DFT results

Zr3TiC2Sn2 in P3m1 / PET-OMAD-S (machine-learned potential) / lowest optical phonon at the zone centre (negative if imaginary): 63.13 cm⁻¹
LaPt in P6_3/mmc / DFT-PBEsol / bulk modulus: 93 GPa
Be3HgS4 in P-43m / DFT-PBEsol / hole mass (harmonic mean over directions): 0.542 m_e / shear modulus (Hill average): 39.90 GPa / Young's modulus (Hill average): 103.7 GPa / elastic constant C11: 125.8 GPa / elastic constant C12: 65.95 GPa
C2H8N6NiS2 in P2_1/c, at 1 GPa / MGGAC (remark: doubtful) / hole mass (harmonic mean over directions): 4.731 m_e